Computed values

compound; symmetry; system; theory; remark; result
orthorhombic SnGe₂C₂; #44; -; DFT-PBEsol; -; lowest zone-centre optic mode frequency (negative when imaginary) -669.7 cm^-1
β-PbO₂; -; -2.4% biaxial strain in the (100) plane; HSE12s; -; "calculated smallest valence-to-conduction band gap at the same k-point 1.323 eV; strain-induced change in total energy 10.10 meV/atom; mean in-plane normal stress in the tension-positive convention -5.073 GPa"
HfNbMo2N4; P3m1; -; DFT-HSE06; doubtful: the average over energy may be far from the value at the Fermi level itself, and can even change the other way; average DOS within approximately ±0.2 eV of the Fermi level 0.432 states/eV per atom
tetragonal Be₂STe; #122; +2.4% biaxial strain in the (001) plane; DD-RSH-CAM; -; calculated electronic band gap 3.07 eV
monoclinic Ga₂PSb; #8; -; DFT-r2SCAN; -; volume per atom 24.2 Å³ per atom
hexagonal GaB₂; #191; -; DFT-r2SCAN; -; lowest zone-centre optic mode frequency (negative when imaginary) 82.64 cm^-1
tetragonal TiV₂CN₂; #107; -; DFT-r2SCAN; -; E_form -1.24 eV/atom
tetragonal BaRuP; #129; -; DFT-HSE06; without LO-TO splitting; highest-frequency Γ mode without LO–TO splitting 385 cm^-1
trigonal Hf₃S₃Se₂Te; #156; +1.5% biaxial strain in the (0001) plane; rVV10; without LO-TO splitting; highest-frequency Γ mode without LO–TO splitting 294 cm^-1
Ga3AlPBiAs2; Pm; -; DFT-r2SCAN; -; E_form -0.35 eV/atom
Rb4H4TeSSe2; Cm; -; DFT-r2SCAN; -; mean first-shell distance at the Rb site 3.520 angstrom
trigonal In₂Al₂NAs₃; #156; on the lattice of In2Al2NP3; DFT-HSE06; -; calculated electronic band gap 0.00 eV
orthorhombic KIn₂F₇; #65; -; PET-MAD-S 1.6 (machine-learned potential); -; E_form -2.92 eV/atom
Hf4GeSi; I422; -; DFT-HSE06; -; calculated electronic band gap 0.00 eV
orthorhombic Bi₂S₂Se; #71; -; DFT (LDA); -; E_form -0.36 eV/atom
rhombohedral Pb₅S₂Se₂Te; #160; +2% uniaxial strain along [0001]; DFT-HSE06; without LO-TO splitting; highest-frequency Γ mode without LO–TO splitting 223 cm^-1